DFT results

Crystal & Space group & experiment & Functional & Remark & Bulk modulus B [GPa] \\
\hline
orthorhombic W₂Ti₂Si₃Ge & Pmm2, no. 25 & - & PET-OMat-S (machine-learned potential) & - & 167 \\
SnSi2Ge3 & Cc & - & PET-OMAD-S (machine-learned potential) & - & 66 \\
trigonal SnPb₂SeTe₂ & P3̄m1, no. 164 & - & PET-OMat-S (machine-learned potential) & - & 41 \\
tetragonal Co-Pt-Pd-Ni compound CoPtPd₂Ni₄ & P4mm, no. 99 & - & PET-OMat-S (machine-learned potential) & - & 184 \\
wurtzite aluminum arsenide & P6₃mc, no. 186 & AlAs (F-43m): bulk modulus 75.3 GPa & PW91 & - & 68 \\
rhombohedral Ni-Pb compound Ni₃Pb₂ & R3̄m, no. 166 & - & PET-OMat-S (machine-learned potential) & - & 94 \\
Zr3MoSi4 & Pm & - & MACE-MPA-0 (machine-learned potential) & - & 154 \\
hexagonal lithium titanium oxide (Li₈TiO₆) & P6₃cm, no. 185 & - & rigid-ion Morse (force field) & - & 103 \\
Ge3C & P3m1 & - & GFN1-xTB (tight binding) & - & 95 \\
cubic perovskite potassium lead tribromide & - & - & r2SCAN & - & 22 \\
NaCl-type cadmium telluride & - & bulk modulus 68.7 GPa (6-coordinate, high-pressure phase) & CHGNet 0.3.0 (machine-learned potential) & - & 48 \\
silver subfluoride (Ag₂F) & - & - & SevenNet-0 (machine-learned potential) & - & 89 \\
RuIr3Ni2Si3 & P3m1 & - & MACE-MPA-0 (machine-learned potential) & - & 190 \\
fcc magnesium & - & Mg (hcp, P63/mmc): bulk modulus 35.4 GPa (polycrystal) & PBEsol & - & 37 \\
tetragonal Fe-Pt-Pd compound Fe₂Pt₃Pd₃ & P4mm, no. 99 & - & EAM (force field) & - & 231 \\
orthorhombic hafnium vanadium silicide (HfVSi₂) & Pmmm, no. 47 & - & PET-MAD-S 1.6 (machine-learned potential) & - & 137 \\
monoclinic gallium aluminum selenide (GaAlSe₃) & Cm, no. 8 & - & MACE-MPA-0 (machine-learned potential) & - & 37 \\
Al2TeSe & R3m & - & vdW-DF-C09 & - & 29 \\
hexagonal yttrium indium gallium oxide (YIn₂GaO₆) & P6̄m2, no. 187 & - & PBE & - & 142 \\
tetragonal Co-Pt-Al compound CoPtAl₂ & P4/mmm, no. 123 & - & PET-OMat-S (machine-learned potential) & - & 174 \\
trigonal indium gallium selenide (In₃GaSe₄) & P3m1, no. 156 & - & PBEsol+D3 & - & 33 \\
Mn3AsC & Pm-3m & - & MACE-MPA-0 (machine-learned potential) & not the ground state & 76 \\
NbS2 & P-3m1 & NbS2 (phase not stated): bulk modulus 57 GPa & PBE+D3(BJ) & - & 53 \\
tetragonal chromium tantalum carbide (CrTaC₂) & P4/mmm, no. 123 & - & MACE-MPA-0 (machine-learned potential) & - & 290 \\
PbSiC2 & P3m1 & - & PBEsol & - & 145 \\
rhombohedral bismuth aluminum oxide (BiAl₃O₆) & R3, no. 146 & - & PBE & - & 172 \\
orthorhombic Li₂Nb₃S₆Te & Amm2, no. 38 & - & PET-OMAD-S (machine-learned potential) & - & 63 \\
orthorhombic Lu-Pt-Co-Bi compound Lu₃Pt₂CoBi₃ & Imm2, no. 44 & - & PET-OMat-S (machine-learned potential) & - & 87 \\
tetragonal strontium gadolinium copper oxide (SrGdCuO₄) & I4mm, no. 107 & - & MACE-MPA-0 (machine-learned potential) & - & 133 \\
NiPd3 & Pm-3m & - & PBEsol & - & 218 \\
Ni & Fm-3m & bulk modulus 177.3 GPa (fcc) & RPBE & - & 183 \\
monoclinic In₃As₂Sb & Cm, no. 8 & - & PET-OMAD-S (machine-learned potential) & - & 48 \\